Crystal  Space group  Case  Method  Remark  Result
magnesium and zirconium co-doped GaN, rocksalt phase, at 8.33% and 8.33% of the cation sites, respectively  -  zero stress, one Ga40Mg4Zr4N48 special quasirandom structure (SQS)  LDA  the same calculation in r2SCAN+rVV10 missed its lab check  energy relative to the wurtzite phase 601.2 meV per formula unit
4H-SiC  P6_3mc  complex formed by a carbon monovacancy and phosphorus incorporated on the silicon sublattice, 4H polytype, charge +2, spin 1/2, on the quasi-cubic site of C and the quasi-cubic site of Si, about C3v symmetry, nucleus: Si with 4 C at 1.88 to 1.89 Å, 4.43 Å from the atom with the most spin, mean of 3 alike  PBEsol on HSE06 geometries  -  net spin on the atom (in its Voronoi cell) 0.002 electrons
amorphous SiO2 after drying, with exposed, strained Si and a free OH coverage of 1.4 per nm²  -  reaction HfCp(NMe2)3 → Hf(C5H5)(NMe2)2* + NMe2* (opening one of the surface's Si-O bonds; HfCp(NMe2)3 = (cyclopentadienyl)tris(dimethylamido)hafnium), in-plane cell area 1.45 nm²  optB88-vdW//r²SCAN+rVV10  not checked against measurements; one patch of a glass that a learned potential made; the slab has a lower form  reaction energy (from the separated reactants to the adsorbed products) -3.85 eV
iron-doped ZrO2, monoclinic P21/c polymorph, 18.8% cation-site substitution, 4.69% of O sites vacant as compensation  -  zero stress, one Zr26Fe6O61 special quasirandom structure (SQS)  r²SCAN+rVV10  not checked against measurements; an electronic state is unsure  shortest edge of the pseudocubic cell 5.126 Å; middle edge of the pseudocubic cell 5.150 Å; longest edge of the pseudocubic cell 5.293 Å
Hf1 O2  P4_2/nmc  argon at an interstitial site  DD-RSH-CAM  this charge state isn't settled  distance from the Ar atom to its nearest neighbour, O (charge +2) 2.36 Å; distance from the Ar atom to its nearest neighbour, O (charge 0) 2.42 Å; distance from the Ar atom to its nearest neighbour, O (charge -1) 2.43 Å
near-interfacial V_O in Si0.75Ge0.25(001)/SiO2/HfO2 (Si0.75Ge0.25 pseudomorphic to Si)  -  2.6 Å into the amorphous SiO2 from interface 1, the upper (001) face of Si0.75Ge0.25 against SiO2, total charge 0, reaction: among the atoms of Si-Si + H2, a step that breaks H-H and forms Hf-O, Si-H and Si-H  r2SCAN  one path at one site in one model; a more direct path may be much lower; not checked against measurements  reverse barrier 3.86 eV
Ag_1 on Ru(0001)  -  -  PBEsol  the same calculation in r2SCAN+rVV10 missed its lab check on barriers  hopping diffusion barrier in the easiest direction 0.075 eV
reaction Ta(NH3)* → Ta* + NH3* on N-terminated ε-TaN(10-11)  -  -  RPBE//rev-vdW-DF2  this method puts whole depositions too far uphill  reaction energy (each species adsorbed separately) 0.10 eV
two-atom system of uncharged Na and Y in free space  -  lowest electronic state found, relative to the separated-atom limit  scalar-relativistic MP2  not checked against measurements  interaction energy (0.3 Å apart) 3339.2 eV; interaction energy (0.35 Å apart) 2277.3 eV; interaction energy (0.4 Å apart) 1619.0 eV; interaction energy (0.45 Å apart) 1192.3 eV; interaction energy (0.5 Å apart) 897.4 eV; interaction energy (0.6 Å apart) 513.0 eV
shorted metal-ferroelectric-metal structure of Pca2_1 Hf0.5Zr0.5O2(001) with Mo(110) as top and bottom electrodes  -  8 cation planes thick, ordered alloy, bcc Mo strained to fit the film, single domain, polarization counted from cubic fluorite, with Si in place of all the outermost cations at its top interface, polarized away from the top interface  PBEsol on r²SCAN+rVV10 geometries  the same calculation in HSE06 missed its lab check  electron barrier (interface that the polarization points away from) 1.27 eV; electron barrier (interface that the polarization points toward) 1.24 eV; hole barrier (interface that the polarization points away from) 2.81 eV; hole barrier (interface that the polarization points toward) 2.84 eV
cleavage of the germanium–hydrogen bond by aqueous F⁻ in germanium modeled as a GeH(GeH3)2–H cluster  -  3 additional explicit water molecules, 1 M etchant, direct pathway without adduct formation  ωB97M-V/SMD//B3LYP-D4  this method missed its lab check  electronic energy of the reactant complex relative to the separated reactants -24.7 kJ/mol; electronic energy of the transition state relative to the separated reactants (Ge-F forms, Ge-H breaks and H transfer) 123.0 kJ/mol; electronic energy of the product complex relative to the separated reactants 16.8 kJ/mol
Al1 Pd1  P2_13  native aluminum interstitial  PBEsol + dilute-defect thermodynamics  not checked against measurements  effective formation energy at low temperature (stoichiometric crystal) 3.95 eV
amorphous In-Ga oxide (In:Ga = 1:2)  -  Ga atom (bonded to 4 O at 1.82 to 1.84 Å), defect-free, quenched sample 1  r2SCAN  such values missed their lab check; a learned potential made the glass  quadrupole coupling C_Q of ⁷¹Ga -12.7 MHz; field-gradient asymmetry η 0.16
antipolar orthorhombic (Pbca) ZrO2 with Lu on 3.12% of the cation sites and Ta on 3.12% of the cation sites  -  stress-free, one quasi-random Zr30LuTaO64 cell  r2SCAN  not checked against measurements  energy relative to the polar Pca21 phase -10.4 meV per formula unit
gas-phase dissociative ionization e⁻ + Li(dmae) → Li⁺ + dmae + 2 e⁻  -  dmae: 2-dimethylaminoethoxo  r²SCAN-D4//ωB97X-D3(BJ)  not checked against measurements  thermochemical threshold energy at 0 K 9.19 eV
Al7 In1 N8  Cm  sodium incorporated on the aluminum sublattice, ordered compound, not a random alloy, Wyckoff site 2a, 4 × N at d_avg = 1.91 Å  HSE06  the host's gap may be too narrow  transition level above valence band (-1/-2) 1.68 eV; transition level below conduction band (-1/-2) 2.87 eV